Calculated properties

Crystal	Space group	Theory	ρ [g/cm^3]	Formation energy with respect to competing phases [meV atom⁻¹]	N(EF) [per eV per atom]
Pb2Ba3Ra2Te4	R-3m	optB86b-vdW	6.36	29	0.07
AlCo2Pr2	C2/c	r2SCAN	6.84	106	0.74